Calculations on an O atom (neighbours Ga at 1.86 Å (which has 4 O), In at 2.11 Å (3 O), In at 2.22 Å (5 O); 4.03 Å from the defect) at an O vacancy holding one H (charge 0; as H on metal; the missing O was bonded to 2 In and 1 Ga; nearest metals In at 2.0 Å, In at 2.1 Å, Ga at 2.2 Å, Ga at 3.4 Å and In at 3.5 Å) in amorphous InGaZnO4 (cooled at 270 K/ps) with HSE06 on r²SCAN geometries (remark: not checked against measurements; a learned potential made the glass; the structure isn't a minimum in HSE06; this form is never the stable one in HSE06) yield an oxygen-17 isotropic hyperfine coupling (HFC) of -30.7 MHz, a ¹⁷O hyperfine tensor eigenvalue closest to zero of -21.7 MHz, a ¹⁷O hyperfine principal value (intermediate in magnitude) of -21.7 MHz and a largest-magnitude principal value of the ¹⁷O hyperfine tensor of -48.7 MHz.